Calculated properties

Sn₃HfS₈ (R3̄m) was studied in PBEsol, where its average volume per atom equals 23.0 A^3/atom. GaInFeSe₄ (I4̄) was studied in PET-OMat-S (machine-learned potential), where its average volume per atom equals 26.6 A^3/atom. Within PET-OMAD-S (machine-learned potential), IrTa₄ (I4/m) is found to have an average volume per atom of 16.8 A^3/atom. Within r²SCAN, In₄AuNi₂ (R3̄m) is found to have an average volume per atom of 19.7 A^3/atom. Within B3LYP, ZrAg₃KSe₂S₂ (Cmm2) (remark: doubtful: it relaxed to a cell whose proportions differ from the given one's by over 8%) is found to have an average volume per atom of 30.8 A^3/atom. Within r2SCAN+D3(BJ), ordered SnS₁.₅Se₀.₅ (P1̄) is found to have an average volume per atom of 24.2 A^3/atom. Zr₃N₂ (R3̄c) was studied in r²SCAN, where its average volume per atom equals 14.5 A^3/atom. Within r²SCAN, Mg4Pt2Ga3 (C2/m) is found to have an average volume per atom of 17.8 A^3/atom. Within PBEsol, RhPdBi4 (P4/mmm) is found to have an average volume per atom of 25.0 A^3/atom. HfNiSi3 (Cmmm) was studied in PBEsol, where its average volume per atom equals 14.6 A^3/atom. Within PBEsol, PdY₂Ge (Amm2) is found to have an average volume per atom of 22.1 A^3/atom. Within PBEsol, In₅PdY₂Dy (Amm2) is found to have an average volume per atom of 23.4 A^3/atom. Within PET-OMAD-S (machine-learned potential), Al₂Mo₂TaW₃ (Pmm2) is found to have an average volume per atom of 15.4 A^3/atom. Li₂HPS₄ (P1) was studied in PET-OMAD-S (machine-learned potential), where its average volume per atom equals 18.1 A^3/atom. Within r2SCAN+D3(BJ)-ATM, Ga₄Ag₂PdBa (R3̄m) is found to have an average volume per atom of 20.4 A^3/atom. Within r²SCAN, Ru8SiGe7 (R3) is found to have an average volume per atom of 14.1 A^3/atom.